{"formula": "a-InSiO_x (In:Si = 5:1)", "xc": "DFT (r2SCAN)", "remark": "a learned potential made the glass; not checked against measurements; sensitive to soft modes", "ionic part of the static dielectric constant": 10.0}